DFT-r2SCAN gives orthorhombic TiRuSi (titanium ruthenium silicide) (Pnma, orthorhombic) (-2% axial strain in the [010] direction) a longest Ru–X distance (X = first-shell neighbor) of 2.408 angstrom and an average lateral strain of 0.712 %.
DFT-r2SCAN gives orthorhombic intermetallic IrRu₅ (Cmmm, orthorhombic) (at p = 12 GPa) a longest Ru–X distance (X = first-shell neighbor) of 2.665 angstrom and a ΔV/V of -3.190 %.
DFT-HSE06 predicts that C54 RuAl₂ (+2.4% axial strain in the [010] direction) has a longest Ru–X distance (X = first-shell neighbor) of 2.723 angstrom and an average lateral strain of -0.388 %.
r2SCAN+D3(BJ) gives triclinic C₈H₇ClO₂Ru (P-1, triclinic) (biaxially strained by +2% in the (001) plane) a longest Ru–X distance (X = first-shell neighbor) of 1.860 angstrom.